tetragonal P42/nmc HfO2 with Ti substituting 12.5% of the cations, in-plane cell vectors of the polar phase's (001) plane scaled by 0% biaxial strain, own orientation of lowest energy, one special quasi-random Hf28Ti4O64 cell by r2SCAN (remark: not checked against measurements; the tetragonal cell is distorted, and is tetragonal only on average) → calculated band gap (counting any defect levels) 3.8 eV
otherwise clean Si(001)-(2×1) with one subsurface Sn atom directly below the reaction site, reaction H* + H* → H2(g) (recombinative desorption) at the two atoms of one dimer (Si-H and Si-H), A = 2.36 nm² per surface cell by r2SCAN+rVV10 (remark: not checked against measurements) → reaction energy (to the separated products) 2.07 eV, reaction energy (to the adsorbed products, before desorption) 2.02 eV, desorption energy of the gaseous product 0.05 eV
gas-phase reaction ZnMe(iPr) → ZnHMe + propene by PBE0-D3(BJ) (remark: not checked against measurements) → reaction enthalpy at 298 K 91.7 kJ/mol, reaction entropy at 298 K and 1 bar 144 J/(mol K)
NbF5* + H* → NbF4* + HF* on Si-terminated NbSi2(10-12) by harmonic transition-state theory on RPBE//rev-vdW-DF2 (remark: the saddle is only one stage's, and another may be higher; the barrier may be too low, as DFT didn't follow the whole path; DFT didn't follow the whole path) → log10 of the forward rate constant in s⁻¹ (200 °C, per site at unit coverages) -3.2, log10 of the forward rate constant in s⁻¹ (300 °C, per site at unit coverages) -0.2, log10 of the forward rate constant in s⁻¹ (400 °C, per site at unit coverages) 2.0, log10 of the backward rate constant in s⁻¹ (300 °C, per site at unit coverages) -1.6
fluorine-terminated silicon (111) with one Si-F bond per top-layer atom, etch step (*Si)3SiF + MeOH(g) → (*Si)3Si(OCH3) + HF(g) (MeOH replacing F), simulation cell of 1.15 nm² by r2SCAN+rVV10 → zero-point correction to the activation barrier (from the adsorbed state) -0.05 eV, zero-point correction to the transition-state energy (relative to the separated reactants) 0.02 eV, zero-point correction to the adsorption energy before reaction 0.07 eV, zero-point correction to the reaction energy (from the separated reactants to the separated products) -0.06 eV
hexagonal La2O3 in P-3m1, Mn_La, M_tot = 2 μ_B at q = +4, M_tot = 1 μ_B at q = +3 by HISS (remark: the spin is unsure; may be a broken-symmetry spin state) → mass-weighted displacement ΔQ between the charge states (+4/+3) 3.98 amu^½ Å, largest displacement of an atom between the charge states (+4/+3) 0.23 Å
GaAs in F-43m, scandium on a gallium site at an antiphase domain boundary lying on (110), laterally displaced from the ideal structure, net charge 0 e (e > 0) by PBEsol on rescaled r2SCAN geometries (VASP) (remark: not checked against measurements; the reference site may not be converged) → segregation energy (on the site nearest the fault plane, negative if bound) 0.708 eV, segregation energy (on the lowest site near the fault, negative if bound) -0.100 eV
amorphous Ga-Zn mixed oxide with a molar Ga-to-Zn ratio of 1:1, Ga atom (bonded to 4 O; 3.46 Å from the defect) at interstitial H (charge -1; as a hydroxyl; nearest metals Zn at 2.3 Å, Ga at 2.3 Å, Ga at 2.5 Å, Ga at 3.2 Å and Zn at 3.3 Å) by r2SCAN (remark: such values missed their lab check; a learned potential made the glass; it may ionize in a larger cell; metals trap two of the electrons, and in HSE06 such forms are almost never as stable as charge +1; includes a lasting rearrangement of the glass) → quadrupole coupling C_Q of ⁷¹Ga -21.0 MHz, field-gradient asymmetry η 0.47